{"compound": "V2N", "space_group": "#162", "system": "Sn impurity, chemical potentials bounded by the elemental phases or spontaneous vacancy formation, competing compounds not considered", "method": "optB86b-vdW on r²SCAN geometries", "remark": "the same calculation in r2SCAN missed its lab check; this route is in doubt", "activation energy for V-vacancy-mediated diffusion at equilibrium under V-rich conditions, referenced to the most stable site [eV]": 5.05, "equilibrium activation energy Q for diffusion via V vacancies in the N-rich limit, measured from its lowest-energy site [eV]": 3.41}
{"compound": "VN", "space_group": "P-6m2", "system": "dissolved Sc, rich limits set by the pure elements or spontaneous vacancies, ignoring other compounds", "method": "optB86b-vdW on r²SCAN geometries", "remark": "the same calculation in r2SCAN missed its lab check; this route is in doubt", "activation energy for V-vacancy-mediated diffusion at equilibrium under V-rich conditions, referenced to the most stable site [eV]": 6.65, "equilibrium activation energy Q for diffusion via V vacancies in the N-rich limit, measured from its lowest-energy site [eV]": 3.91}